Computed values

the reactant complex of the gas-phase protolysis Zr(NH2)3Cl + NH3 → Zr(NH2)4 + HCl (singlet) was studied in ωB97X-D3(BJ), where its length of the Zr–Cl bond that is cleaved in the reaction equals 2.43 Å, its Mayer bond order of the Zr–Cl bond broken in the reaction equals 0.88, its length of the H–N bond that is cleaved in the reaction equals 1.02 Å, its Mayer bond order of the H–N bond broken in the reaction equals 0.97, its r_Zr–N (bond formed during the reaction) equals 2.48 Å and its Mayer bond order for the zirconium–nitrogen bond established in the course of the reaction equals 0.27.